DFT results

Crystal; Case; Functional; Remark; Barrier of the easiest single hop [eV]
interstitially incorporated Pd in amorphous Ru70Ta30; largest-void insertion with ionic relaxation, mean of the per-site values; r2SCAN meta-GGA; "this method missed its lab check; a learned potential made the glass; some hops end in hardly any well; single hops understate the barrier to diffusion"; 1.83